Formula & Symmetry & Theory & Remark & Formation energy [eV per atom] & observed \\
\hline
B$_{2}$GaN$_{2}$Sb & No. 156 & LDA & doubtful: it includes the strain energy of another functional's geometry & 0.01 & - \\
PbAl2TiO6 & I-42m & r²SCAN & - & -2.64 & - \\
MgO$_{2}$Sn & No. 8 & PBE+D3(BJ) & - & -1.91 & - \\
W3MoSi8 & P2/m & PET-OMAD-S (machine-learned potential) & - & -0.48 & - \\
Sc2GaAlSe6 & Cm & SevenNet-l3i5+D3(BJ) (machine-learned potential) & - & -1.12 & - \\
Al$_{2}$NbTi & No. 225 & GGA-PBEsol & - & -0.15 & - \\
HfO$_{8}$SnZr$_{2}$ & No. 82 & r²SCAN & doubtful: it includes the strain energy of another functional's geometry & -3.31 & - \\
Cd$_{3}$Hf$_{2}$O$_{9}$Sn & No. 156 & MACE-MPA-0 (machine-learned potential) & - & -2.09 & - \\
HfTi2VS8 & P2/m & SevenNet-0 (machine-learned potential) & - & -1.12 & - \\
ordered YIn$_{1.5}$Al$_{0.5}$N$_{3}$ & No. 38 & PET-MAD-S 1.6 (machine-learned potential) & - & -0.76 & - \\
Al4NPSb2 & R3m & PET-OMat-S (machine-learned potential) & - & -0.16 & - \\
ordered Ti$_{0.25}$Zr$_{0.5}$Hf$_{0.25}$Si & No. 25 & TPSS & doubtful: it includes the strain energy of another functional's geometry & -0.57 & - \\
AlO$_{4}$Ta & No. 13 & r²SCAN & doubtful: it includes the strain energy of another functional's geometry & -3.24 & - \\
GeZr & No. 63 & GGA-PBE & - & -0.81 & - \\
ordered PtCd$_{0.5}$Zn$_{0.5}$ & No. 123 & GGA-PBE & - & -0.45 & - \\
BH$_{4}$Na & No. 63 & PBE+D3(BJ) & doubtful: the cell isn't fully relaxed & -0.36 & BH4Na (Fm-3m): formation enthalpy = -188.6 kJ/mol (298 K) \\
O$_{6}$Pb$_{2}$SnTi & No. 38 & RPBE & doubtful: it includes the strain energy of another functional's geometry & -1.66 & - \\
MoS$_{8}$VW$_{2}$ & No. 187 & LDA & doubtful: it includes the strain energy of another functional's geometry & -1.11 & - \\
C$_{2}$TaV & No. 123 & PET-OMat-S (machine-learned potential) & - & -0.52 & - \\
AgLiNa$_{6}$S$_{4}$ & No. 12 & GGA-PBE & doubtful: it includes the strain energy of another functional's geometry & -1.07 & - \\
ordered MoSe$_{0.25}$Te$_{1.75}$ & No. 156 & rev-vdW-DF2 & - & -0.27 & - \\
CPbSnTi & No. 156 & GGA-PBEsol & - & 0.50 & - \\
BiS$_{4}$Ta & No. 187 & MACE-MPA-0 (machine-learned potential) & doubtful: it includes the strain energy of another functional's geometry & -0.34 & - \\
MoSi$_{2}$Ti & No. 25 & LDA & - & -0.46 & - \\
AuIn$_{3}$ & No. 123 & GGA-PBEsol & doubtful: it includes the strain energy of another functional's geometry & -0.06 & - \\
B$_{2}$CrMg$_{3}$O$_{8}$ & No. 7 & PBE+U & - & -2.82 & - \\
As$_{4}$Mg$_{3}$Ni$_{3}$ & No. 215 & revTPSS & doubtful: it includes the strain energy of another functional's geometry & -0.25 & - \\
Ag$_{4}$CuPdSn$_{2}$ & No. 6 & vdW-DF-C09 & doubtful: it includes the strain energy of another functional's geometry & -0.08 & - \\
Al$_{2}$CMo$_{4}$O & No. 164 & GGA-PBE & doubtful: it includes the strain energy of another functional's geometry & -0.28 & - \\
NaCdP & P63mc & PET-OMAD-S (machine-learned potential) & - & -0.25 & - \\
eta-Cu$_{2}$In & No. 194 & GGA-PBEsol & - & 0.07 & formation enthalpy = -24 kJ/mol (η) \\
VO & I-4m2 & LDA & - & -1.90 & VO (NaCl type, Fm-3m): formation enthalpy = -431 kJ/mol \\